Calculated properties

Q: What does WC give for orthorhombic ordered BaMgAl0.5Ga0.5 (#74)?
A: The density of states N(E) averaged over approximately E_F ± 0.4 eV is 0.726 states/eV per atom.

Task: estimate the r²SCAN result for Cu substituting for Ag (site 3 of 3) in Ag6Zn6Sn (C2/m) (1 in 12) (remark: doubtful: the cells may differ in a second way, such as a distortion that only some of them made, so their differences needn't come from the stated change).
Answer: density of states N(E) averaged over approximately E_F ± 0.4 eV 0.255 states/eV per atom

Task: estimate the HSE result for Zn substituting for Ni (11-fold site) in hexagonal CaNi6As4 (#187) (1 out of 18).
Answer: density of states N(E) averaged over approximately E_F ± 0.4 eV 0.323 states/eV per atom

Task: estimate the optB88-vdW result for monoclinic PtPd4Bi (#12).
Answer: density of states N(E) averaged over approximately E_F ± 0.4 eV 0.787 states/eV per atom